[PBEsol ΔSCF on r2SCAN+rVV10 geometries] SiO2(101) (α-cristobalite, single SiOH: 4.9 nm⁻²), C atom (in C5H13O2Si; bonded to 3 H and C) of the adsorbed product of the step O-H* + Si(nPr)(OMe)3 → O-Si(nPr)(OMe)2* + MeOH, at a coverage of 0.61/nm² (remark: its lab check passed, but had no case like this; the product may have lower forms): core-level C 1s binding energy (from the vacuum level of the adsorbate-free surface, calibrated to one measured line) = 290.16 eV